DFT results

tetragonal Ti2N in P4_2/mnm, V_Ti–H complex, H adjacent to 3 Ti and 1 N by r2SCAN => minimum H-Ti distance 1.84 angstrom, minimum H-N distance 2.35 angstrom, d(H–nearest occupied ideal Ti site) 1.74 angstrom, H displacement from the center of the nearest Ti vacancy 1.8 angstrom
TiSi in Pnma, H trapped at a vacancy of Si, H next to 3 Ti by r2SCAN => minimum H-Ti distance 1.86 angstrom, off-centre distance of hydrogen from the closest ideal silicon site (vacated) 1.08 angstrom